Computed values

| compound | symmetry | method | remark | result |
|---|---|---|---|---|
| TaZr$_3$C$_2$ | Pm, No. 6 | HSEsol+SOC | - | calculated band-gap energy 0.00 eV |
| Hf$_3$Pb$_2$CaO$_9$ | Cmmm, No. 65 | GGA-PBEsol | doubtful | hole conductivity effective mass (directional harmonic mean) 1.642 m0 |
| CuCa$_8$ | Fm$\bar{3}$m, No. 225 | r²SCAN | doubtful | near-Fermi-level density of states (DOS, window half-width ≈ 0.2 eV) 1.143 states/eV per atom |
| ordered ZnS$_{0.5}$Se$_{0.5}$ | P3m1, No. 156 | r²SCAN | - | atomic volume 21.1 A^3/atom |